Calculated properties

PBEsol at r²SCAN's lattice run on HfSiO4 (space group I41/amd), P on Si's site next to Ti on Hf's site, charge -2, C1 symmetry finished: mean distance from P to 3 O neighbours (for the defect's P) = 1.584 Å